Computed values

Calculations on a (111)-oriented surface of Cu3Au-type PtCu3 (4.2 Å thick) with PET-MAD-S 1.6 (machine-learned potential) yield a surface energy of 1.7 J/m2.

Calculations on a (001)-oriented surface of Ni3Cu4 (space group C2/m, No. 12) (5.2 Å thick) with r2SCAN yield a surface energy of 2.1 J/m2.

Calculations on a (110)-oriented surface of Y5PtTe4 (space group I4/mmm, No. 139) (8.9 Å thick) with PET-OMat-S (machine-learned potential) yield a surface energy of 0.4 J/m2.

With HSE03, we obtain for a (11-20)-oriented surface of Hf2Ni4ZnAl (space group P-3m1, No. 164) (10.1 Å thick) (remark: doubtful: it includes the strain energy of another functional's geometry) a surface energy of 2.0 J/m2.

Calculations on a (11-20)-oriented surface of MgPbSnSe3 (space group P3m1, No. 156) (6.2 Å thick) with PET-OMAD-S (machine-learned potential) yield a surface energy of 0.6 J/m2.

With MS0, we obtain for a (100)-oriented surface of BaMgGaSn2 (space group I-4m2, No. 119) (4.7 Å thick) (remark: doubtful: it includes the strain energy of another functional's geometry) a surface energy of 0.7 J/m2.

With r2SCAN, we obtain for a (11-20)-oriented surface of AgTlO2 (space group R-3m, No. 166) (12.0 Å thick) a surface energy of 0.6 J/m2.

With LDA, we obtain for the (001) surface of SrY2F8 (space group C2) (10.3 Å film) (remark: doubtful: it includes the strain energy of another functional's geometry) a surface energy of 0.7 J/m2.

Calculations on a (11-20)-oriented surface of Y2Ni2Te (space group P-6m2, No. 187) (6.0 Å thick) with PBEsol yield a surface energy of 1.3 J/m2.

With HISS, we obtain for a (11-20)-oriented surface of InAl2B2As5 (space group R3m, No. 160) (7.6 Å thick) (remark: doubtful: it includes the strain energy of another functional's geometry) a surface energy of 0.5 J/m2.

With OFR2, we obtain for a (110)-oriented surface of ScZrRuGa (space group P4mm, No. 99) (11.5 Å thick) (remark: doubtful: it includes the strain energy of another functional's geometry) a surface energy of 1.8 J/m2.

Calculations on the (100) surface of LaCoAl (space group Pbcm) (11.1 Å film) with r2SCAN yield a surface energy of 0.7 J/m2.

Calculations on a (100)-oriented surface of Pd2CuIn (space group I4/mmm, No. 139) (6.1 Å thick) with r²SCAN+SOC yield a surface energy of 1.4 J/m2.

With N12, we obtain for a (100)-oriented surface of MnCoNi2 (space group I4/mmm, No. 139) (6.9 Å thick) (remark: doubtful: it includes the strain energy of another functional's geometry) a surface energy of 2.5 J/m2.

When Ni (Fm-3m) is measured, the mean surface energy is 1.9 J/m² (solid-vapour, near melting point). With EAM (force field), we obtain for a (11-20)-oriented surface of hcp nickel (4.9 Å thick) a surface energy of 2.0 J/m2.

Calculations on a (010)-oriented surface of InAl3AsSb3 (space group Cm, No. 8) (4.3 Å thick) with PBEsol yield a surface energy of 0.5 J/m2.

Calculations on the (100) surface of TaMo (space group C2/m) (11.9 Å film) with r²SCAN+SOC (remark: doubtful: it includes the strain energy of another functional's geometry) yield a surface energy of 3.1 J/m2.

Calculations on a (110)-oriented surface of NbRu2Al (space group P4/mmm, No. 123) (6.5 Å thick) with r2SCAN yield a surface energy of 2.5 J/m2.

Measurements on TiO2 (brookite, Pbca) find a mean surface energy of 1 J/m² (calorimetry). Calculations on a (010)-oriented surface of brookite titanium dioxide (space group Pbca, No. 61) (13.8 Å thick) with BLYP (remark: doubtful: it includes the strain energy of another functional's geometry) yield a surface energy of 0.9 J/m2.

With non-SCC DFTB (tight binding), we obtain for a (100)-oriented surface of disilicon carbide (space group I-4m2, No. 119) (8.1 Å thick) a surface energy of 1.6 J/m2.

Calculations on the (10-10) surface of Sc2SbSe (space group R-3m) (10.2 Å film) with PBEsol yield a surface energy of 1.2 J/m2.

Calculations on a (10-10)-oriented surface of Cs3ClBr2 (space group P-3m1, No. 164) (4.3 Å thick) with PET-MAD-S 1.6+D3(BJ) (machine-learned potential) yield a surface energy of 0.3 J/m2.

Calculations on the (10-10) surface of Sr6PtBi2 (space group P-62m) (15.2 Å film) with r²SCAN+SOC (remark: doubtful: it includes the strain energy of another functional's geometry) yield a surface energy of 0.4 J/m2.

Calculations on a (11-20)-oriented surface of Mn2Fe4Ni (space group R-3m, No. 166) (4.8 Å thick) with MEAM (force field) yield a surface energy of 2.0 J/m2.